Simulation summary

Q: What does HSE06 (partly with r²SCAN force constants) + T-matrix and Boltzmann transport give for Sc on C's site in 4H-SiC (space group P63mc) (4H polytype, hexagonal (h) C site, charge +1, Sc relaxed off the site, like an interstitial beside a vacancy, no free-carrier scattering, 1e20 defects/cm³, averaged over directions) (remark: the same calculation in r2SCAN missed its lab check on dopants that give free carriers; from a small supercell, whose images affect the defect strongly)?
A: The κ_lat at 300 K with the defects modeled as pure mass disorder is 297 W m⁻¹ K⁻¹.